Calculated properties

| Crystal | Functional | Remark | γ_GB [J/m2] |
|---|---|---|---|
| Σ41 (338)[1-10] symmetric tilt grain boundary in bcc W | RPBE | the same calculation in r2SCAN missed its lab check | 2.193 |